Computed values

Crystal & Symmetry & Theory & Ta 5d partial density of states at the Fermi level per eV per Ta atom & Sn 5s partial density of states at the Fermi level per eV per Sn atom & Sn 5p partial density of states at the Fermi level per eV per Sn atom \\
\hline
Sn2Ta & Fddd, #70 & DFT (r2SCAN) & 0.76 & 0.029 & 0.33 \\